DFT results

When a (100)-oriented film of BaAuNiSn₂ (~9 Å thick, indexed on the ordered crystal's axes, outermost Sn replaced by Si) is calculated with hybrid DFT (HSE06), the density of states within about 0.2 eV of the Fermi energy is 0.504 states/eV per atom.
We ran DFT (r2SCAN) on the (111) surface plane of cubic Ti₂Co₆B in Fm-3m (slab thickness = 8.4 Å) (remark: doubtful) and found that its electron work function is 5.2 eV.
We ran TM on Pb_{Ca} in rhombohedral CaYS₂ in R-3m (1-in-7 replacement) (remark: doubtful: it includes the strain energy of another functional's geometry) and found that its substitution energy E_sub is 4.0 eV.
When the (100) surface plane of monoclinic VNiGe in P2₁/m (slab thickness = 10.9 Å) is calculated with DFT-PBEsol, the electron work function is 4.3 eV.